Computed values

Compound	Symmetry	Functional	Remark	Highest phonon wavenumber at q = 0 (without LO–TO splitting) [1/cm]
Y3LuTe2SeS	Pm	MACE-MPA-0 (machine-learned potential)	without LO-TO splitting	283
B3Al4As6Bi	Imm2, No. 44	PET-OMAD-S (machine-learned potential)	without LO-TO splitting	595